Computed values

Task: estimate the r2SCAN meta-GGA result for S solutes at the coherent Σ3 (112) twin, tilt axis [1-10], in bcc W (replacing W, 1.36 solute atoms per nm²).
Answer: closest S-W approach 2.44 Å, net Bader charge of the S solute atom -1.06 e and normal expansion relative to the clean grain boundary -0.04 Å